- YSiBrF4 in P2_1/m, monoclinic: G0W0 with the Bethe-Salpeter equation (from r²SCAN) calculated G0W0+BSE optical gap 3.30 eV, lowest G₀W₀-BSE excitation energy at Q = 0 3.30 eV, calculated electron–hole binding energy counted in the optical gap E_opt 1.43 eV
- ZnThF6 in R-3m: G0W0 with the Bethe-Salpeter equation (from r²SCAN) calculated G0W0+BSE optical gap 8.22 eV, lowest G₀W₀-BSE excitation energy at Q = 0 8.30 eV, calculated electron–hole binding energy counted in the optical gap E_opt 1.35 eV
- ZnBe3Se4 in I-42m, tetragonal: G0W0 with the Wannier-Mott model (from r²SCAN) (remark: with the binding by the Wannier-Mott model) calculated G0W0+BSE optical gap 4.09 eV, lowest G₀W₀-BSE excitation energy at Q = 0 4.09 eV
- AuS3O9F3 in P21/c: G0W0 with the Bethe-Salpeter equation (from r²SCAN) calculated G0W0+BSE optical gap 2.44 eV, lowest G₀W₀-BSE excitation energy at Q = 0 2.44 eV, calculated electron–hole binding energy counted in the optical gap E_opt 2.42 eV
- ZnAlSbTe in Pmn2_1, orthorhombic: G0W0 with the Wannier-Mott model (from r²SCAN) (remark: with the binding by the Wannier-Mott model) calculated G0W0+BSE optical gap 2.34 eV, lowest G₀W₀-BSE excitation energy at Q = 0 2.34 eV
- (S6)(As4O6) in R-3m, rhombohedral: G0W0 with the Bethe-Salpeter equation (from r²SCAN) (remark: estimated for the indirect exciton, with the direct one at 3.01 eV) calculated G0W0+BSE optical gap 2.92 eV
- Li5Nb5WO18 in P1, triclinic: G0W0 with the Bethe-Salpeter equation (from r²SCAN) calculated G0W0+BSE optical gap 4.55 eV, calculated electron–hole binding energy counted in the optical gap E_opt 1.42 eV
- Ca2Hf5O12 in P-1: G0W0 with the Bethe-Salpeter equation (from r²SCAN) (remark: estimated for the indirect exciton, with the direct one at 6.01 eV) calculated G0W0+BSE optical gap 5.80 eV
- As3Cl7 in P-1, triclinic: G0W0 with the Bethe-Salpeter equation (from r²SCAN) calculated G0W0+BSE optical gap 2.46 eV, lowest G₀W₀-BSE excitation energy at Q = 0 2.48 eV, calculated electron–hole binding energy counted in the optical gap E_opt 1.72 eV